First-principles data

rVV10 run on C [I4/mmm] (remark: doubtful: the cell is unstable against strain in DFT) finished: elastic stiffness constant C11 = -166.9 GPa, elastic stiffness constant C12 = 626.5 GPa, elastic stiffness constant C13 = 6.89 GPa, elastic stiffness constant C33 = 90.50 GPa, elastic stiffness constant C44 = -7.72 GPa
DD-RSH-CAM run on K2NiF4-type Ca2GeO4 finished: calculated electronic band gap = 6.62 eV